{"formula": "NbLi3O4(010) surface", "sg": "Pmn2_1", "case": "11.2 Å thick layer", "xc": "mBEEF", "VBM depth below vacuum [eV]": 6.83}
{"formula": "Nb2Fe2O7(010) surface", "sg": "C2/m", "case": "8.1 Å thick layer", "xc": "HSE06 hybrid DFT", "remark": "doubtful: this k-mesh is coarse for a metal", "VBM depth below vacuum [eV]": 6.26}
{"formula": "Sc5Y2N7(001) surface", "sg": "C2/m", "case": "14.3 Å thick layer", "xc": "DFT-LDA", "VBM depth below vacuum [eV]": 4.24}
{"formula": "BaH2TeO2F4", "sg": "Pmn21", "case": "(100) surface, 12.3 Å film", "xc": "DFT (PBEsol)", "VBM depth below vacuum [eV]": 6.98}
{"formula": "KCsC2(010) surface", "sg": "Pnma", "case": "11.7 Å thick layer", "xc": "optB86b-vdW", "VBM depth below vacuum [eV]": 3.47}
{"formula": "SrS2O6", "sg": "R3", "case": "2D sheet, 2-layer slab", "xc": "rVV10", "VBM depth below vacuum [eV]": 8.10}
{"formula": "MgSbSe2Br(110) surface", "sg": "C2/m", "case": "11.3 Å thick layer", "xc": "LAK", "VBM depth below vacuum [eV]": 5.92}
{"formula": "Pb3S2I2(110) surface", "sg": "C2/m", "case": "12.3 Å thick layer", "xc": "r2SCAN meta-GGA", "VBM depth below vacuum [eV]": 5.62}
{"formula": "Ca3N2(10-11) surface", "sg": "P-3m1", "case": "17.8 Å thick layer", "xc": "HSE06 hybrid DFT", "VBM depth below vacuum [eV]": 2.82}
{"formula": "SrGeF", "case": "(11-20)-oriented slab, roughly 8 angstroms thick, using the ordered phase's crystallographic axes, outermost germanium atoms replaced by silicon", "xc": "r2SCAN meta-GGA", "VBM depth below vacuum [eV]": 3.25}
{"formula": "BiBaS2F(100) surface", "sg": "P4/nmm", "case": "8.4 Å thick layer", "xc": "HISS+SOC", "VBM depth below vacuum [eV]": 5.83}
{"formula": "UNa2I6", "sg": "R-3", "case": "2D sheet, 2-layer slab", "xc": "r2SCAN+SOC", "VBM depth below vacuum [eV]": 6.01}
{"formula": "Sr3As2", "sg": "Immm", "case": "(010) surface, 11.9 Å film", "xc": "DFT (PBEsol)", "VBM depth below vacuum [eV]": 3.04}
{"formula": "LuHOSe(100) surface", "sg": "P2_1/m", "case": "10.1 Å thick layer", "xc": "HSE06 hybrid DFT", "VBM depth below vacuum [eV]": 5.72}
{"formula": "AcHO2", "sg": "P21/m", "case": "(010) surface, 12.2 Å film", "xc": "HSEsol", "VBM depth below vacuum [eV]": 4.71}
{"formula": "TiHfS4", "sg": "C2/m", "case": "2D sheet, 1 monolayer", "xc": "r2SCAN+D3(BJ)", "VBM depth below vacuum [eV]": 6.40}
{"formula": "PbCdSe2", "sg": "P63mc", "case": "(10-10) surface, 3.7 Å film", "xc": "rev-vdW-DF2", "VBM depth below vacuum [eV]": 5.26}
{"formula": "Hg4MgSeTe4(010) surface", "sg": "Imm2", "case": "9.1 Å thick layer", "xc": "DFT (PBEsol)", "remark": "doubtful: the cells may differ in a second way, such as a distortion that only some of them made, so their differences needn't come from the stated change", "VBM depth below vacuum [eV]": 5.06}
{"formula": "LuLiSTe(11-20) surface", "sg": "P3m1", "case": "8.2 Å thick layer", "xc": "r2SCAN+D3(BJ)+SOC", "VBM depth below vacuum [eV]": 5.47}
{"formula": "BeH2(110) surface", "sg": "I-42d", "case": "13.9 Å thick layer", "xc": "DFT-LDA", "VBM depth below vacuum [eV]": 7.41}
{"formula": "RaTe", "case": "(110)-oriented slab, approximately 13 Å thick, with Ba on the outermost Ra sites", "xc": "r2SCAN meta-GGA", "VBM depth below vacuum [eV]": 4.04}
{"formula": "ThSrBr6", "sg": "Pmma", "case": "2D sheet, 2-layer slab", "xc": "rev-vdW-DF2", "VBM depth below vacuum [eV]": 6.78}
{"formula": "chalcopyrite BeGeN2(110) surface", "case": "5.9 Å thick layer", "xc": "DFT-LDA", "VBM depth below vacuum [eV]": 6.12}
{"formula": "Zn3BeSeTe3(010) surface", "sg": "Cm", "case": "8.3 Å thick layer", "xc": "r2SCAN meta-GGA", "VBM depth below vacuum [eV]": 5.64}
{"formula": "AlScN2", "case": "(001)-oriented slab, roughly 8 Å in thickness, a {100} face of the cubic parent, outermost scandium substituted with gallium", "xc": "HSE12", "VBM depth below vacuum [eV]": 5.41}
{"formula": "ThOHCl", "sg": "R-3m", "case": "2D sheet, 3-layer slab", "xc": "HISS", "VBM depth below vacuum [eV]": 9.21}
{"formula": "AsP3", "sg": "Pm", "case": "2D sheet, 1 monolayer", "xc": "rVV10", "remark": "doubtful", "VBM depth below vacuum [eV]": 5.84}
{"formula": "InGaTe3", "sg": "C2", "case": "(100) surface, 12.8 Å film", "xc": "WC", "VBM depth below vacuum [eV]": 4.48}
{"formula": "ZnMg2Te3(010) surface", "sg": "Cc", "case": "6.7 Å thick layer", "xc": "r2SCAN meta-GGA", "VBM depth below vacuum [eV]": 5.93}
{"formula": "GaAl3As3Sb", "sg": "P3m1", "case": "(11-20) surface, 4.1 Å film", "xc": "DFT-LDA", "VBM depth below vacuum [eV]": 5.58}
{"formula": "HfWO4", "sg": "I41md", "case": "(110) surface, 9.6 Å film", "xc": "MS-PBEl", "VBM depth below vacuum [eV]": 4.07}
{"formula": "Ba3GeO(001) surface", "sg": "Pnma", "case": "3.7 Å thick layer", "xc": "HISS", "VBM depth below vacuum [eV]": 2.22}